DFT results

| Formula | System | Theory | Remark | Molecular adsorption energy (negative if bound) [eV] |
|---|---|---|---|---|
| amorphous SiO$_{2}$ with 4.1×10¹⁴ OH/cm² | MoOF4 adsorbed on a full inhibitor layer of (dimethylamino)trimethylsilane (bound by SiMe3(NMe2) + H* → SiC3H9* + C2H7N; 2.8 per nm²), less one molecule per cell,, 1.45 nm² of surface per supercell | r2SCAN+rVV10 | not checked against measurements; one patch of a glass that a learned potential made; the slab has a lower form | -0.84 |
| bare Cu(111) | H2O adsorbed on a full inhibitor layer of trichloro(propyl)silane (bound by Si(nPr)Cl3 → SiC3H7Cl2* + Cl*; 2.0 per nm²), 1.48 nm² cell | r2SCAN+rVV10 | this method missed its lab check on layers' densities and losses; includes a rearrangement of the surface | -0.40 |
| bare (110) face of tungsten | HfCl4 adsorbed on a full inhibitor layer of butyl(dimethylamino)dimethylsilane (bound by SiMe2(nBu)(NMe2) → SiC8H20N* + ½ H2; 2.0 per nm²), 1.48 nm² of surface per supercell | optB88-vdW//r2SCAN+rVV10 | not checked against measurements | -0.59 |
| bare C54-TiSi2(001) | HfI4 adsorbed, 1.57 nm² cell | r2SCAN+rVV10 | not checked against measurements; the slab has a lower form | -4.85 |
| bare (0001) face of ruthenium | H2 adsorbed on a full inhibitor layer of methanesulfonic acid (bound by MeSO3H → CH3SO3* + ½ H2; 5.7 per nm²), 1.57 nm² of surface per supercell | r2SCAN+rVV10 | this method missed its lab check on layers' densities and losses; the reference surface relaxed to a lower form | -0.77 |
| amorphous WO$_{3}$ with an OH density of 4.1 nm⁻², as a model of native W oxide | aniline adsorbed, 1.46 nm² of surface per supercell | rev-vdW-DF2//r2SCAN+rVV10 | not checked against measurements; one patch of a glass that a learned potential made | -0.98 |
| amorphous Si$_{3}$N$_{4}$, surface groups: 4.3 NH$_{2}$/nm² + 4.3 NH/nm² | diethyl disulfide adsorbed, 1.16 nm² of surface per supercell | ωB97M-V//r2SCAN+rVV10 | not checked against measurements; one patch of a glass that a learned potential made; the slab has a lower form | -0.79 |
| bare (100) face of TiN | tricarbonyl(2,3-dimethylbutadiene)ruthenium adsorbed, 1.16 nm² of surface per supercell | rev-vdW-DF2//r2SCAN+rVV10 | not checked against measurements | -1.26 |
| wurtzite CoO(0001) with 5.7 bridging OH per nm² (a model of cobalt's native oxide) | MoCl5 adsorbed on a full inhibitor layer of acetylacetone (enol) (bound by Hacac + OH* → C5H7O2* + H2O; 2.8 per nm²), less one molecule per cell,, 1.40 nm² cell | HSE06-D3(BJ)//r2SCAN+rVV10 | not checked against measurements; a surface atom is drawn up, over an unknown barrier; includes a rearrangement of the surface; its electronic state is in doubt | -5.00 |
| amorphous TiO$_{2}$ with 4.1×10¹⁴ OH/cm² | (dimethylamino)trimethylsilane adsorbed, 1.46 nm² of surface per supercell | optB88-vdW//r2SCAN+rVV10 | not checked against measurements; one patch of a glass that a learned potential made | -1.27 |
| amorphous HfO2 with 6.7 OH per nm² | tricarbonyl(trimethylenemethane)ruthenium adsorbed on a full inhibitor layer of (dimethylamino)trimethylsilane (bound by SiMe3(NMe2) + H* → SiC3H9* + C2H7N; 2.5 per nm²), less one molecule per cell,, 1.19 nm² cell | optB88-vdW//r2SCAN+rVV10 | not checked against measurements; one patch of a glass that a learned potential made | -0.97 |
| bare (110) face of molybdenum | MoO2Cl2 adsorbed on a full inhibitor layer of methoxytrimethylsilane (bound by SiMe3(OMe) → SiC4H11O* + ½ H2; 2.6 per nm²), 1.54 nm² of surface per supercell | rev-vdW-DF2//r2SCAN+rVV10 | not checked against measurements | -4.09 |
| AlN(0001) surface terminated by NH$_{2}$ on three quarters of the top Al and by NH$_{3}$ on the remaining quarter | (cyclopentadienyl)trimethoxohafnium adsorbed, 1.00 nm² of surface per supercell | HSE06-D3(BJ)//r2SCAN+rVV10 | not checked against measurements; the polar slab has an unscreened field | -0.80 |
| amorphous Si2N2O with 1.7 NH2, 3.4 OH and 3.4 NH per nm² | (cyclopentadienyl)tris(dimethylamido)hafnium adsorbed, 1.18 nm² cell | ωB97M-V//r2SCAN+rVV10 | not checked against measurements; one patch of a glass that a learned potential made; the slab has a lower form | -1.03 |
| Si(100)-(2×1), with one Cl on each dimer atom | Si2H6 adsorbed, 1.18 nm² cell | r2SCAN+rVV10 | not checked against measurements; a lower, reacted state exists | -0.23 |
| bare (0001) face of cobalt | tricarbonyl(trimethylenemethane)ruthenium adsorbed on a full inhibitor layer of butanethiol (bound by BuSH → C4H9S* + ½ H2; 6.1 per nm²), 1.47 nm² of surface per supercell | optB88-vdW//r2SCAN+rVV10 | not checked against measurements | -0.38 |
| amorphous Al$_{2}$O$_{3}$ with 7.2×10¹⁴ OH/cm² | H2 adsorbed on a full inhibitor layer of methanesulfonic acid (bound by MeSO3H + OH* → CH3SO3* + H2O; 3.6 per nm²), 1.11 nm² of surface per supercell | ωB97M-V//r2SCAN+rVV10 | r2SCAN+rVV10 missed its lab check on layers' densities and losses; one patch of a glass that a learned potential made; the reference surface relaxed to a lower form; the slab has a lower form | -0.09 |
| hydroxylated monoclinic ZrO2(-111), with 4.5 bridging OH per nm², carrying the product of Mo(CO)6 → Mo(CO)5* + CO | H2 adsorbed, 1.33 nm² cell | HSE06-D3(BJ)//r2SCAN+rVV10 | not checked against measurements | -0.22 |